Calculations on a neutral Ca vacancy in Ca2CdI6 in C2/m (27-atom cell, from the pure elements) with rVV10 yield a defect formation enthalpy ΔHf of 6.34 eV.